Simulation summary

Within DFT (r2SCAN), an O atom (neighbours Ga at 1.87 Å (which has 4 O), Ga at 1.89 Å (4 O), Ga at 2.04 Å (4 O); 2.21 Å from the defect) at an O vacancy holding two H (charge 0; as two H on metals; the missing O was bonded to 2 In and 2 Ga; nearest metals Ga at 1.8 Å, In at 2.1 Å, Ga at 2.4 Å, In at 2.5 Å and In at 3.6 Å) in a-InGaZnO₄ model prepared by cooling at 270 K/ps (remark: not checked against measurements; a learned potential made the glass; with the core hole its sign may differ) is found to have an O 1s XPS binding energy shift (initial-state approximation) referenced to the mean of all O sites in the defect-free film of 0.52 eV and an initial-state chemical shift of the O 1s XPS binding energy from the same atom's defect-free value of 0.72 eV.